Simulation summary

Within ωB97X-D3(BJ), the post-reactive complex for RhCl3 + Al(C2H5)3 → Rh(C2H5)Cl2 + Al(C2H5)2Cl (ligand exchange, gas phase) (spin-zero state) is found to have a Rh–Al bond length (additional bond between the reactants) of 2.46 Å, a Mayer bond index of the additional Rh–Al bond joining the two reactants of 0.34, a Rh–C bond length (additional bond between the reactants) of 2.07 Å, a Mayer bond index of the additional Rh–C bond joining the two reactants of 0.85, a Cl–Al bond length (additional bond between the reactants) of 2.20 Å and a Mayer bond index of the additional Cl–Al bond joining the two reactants of 0.75. the reactant complex of the gas-phase ligand exchange RhCl3 + Al(C2H5)3 → Rh(C2H5)Cl2 + Al(C2H5)2Cl (singlet) was studied in ωB97X-D3(BJ), where its Rh–Al bond length (additional bond between the reactants) equals 2.33 Å, its Mayer bond index of the additional Rh–Al bond joining the two reactants equals 0.57, its Rh–C bond length (additional bond between the reactants) equals 2.33 Å, its Mayer bond index of the additional Rh–C bond joining the two reactants equals 0.42 and its overall charge on the first reactant's atoms by Hirshfeld (stockholder) partitioning equals -0.36 e.